Computed values

Within DFT-r2SCAN, interstitial Ge in diamond-cubic Ge (space group Fd-3m) (at the measured lattice, charge 0, atom: Ge with 7 Ge at 2.43 to 3.02 Å, part of the defect) is found to have a net Bader charge on Ge in the ground state of 0.00 e and a shift in the QTAIM atomic charge of Ge from its value in the defect-free crystal of 0.00 e.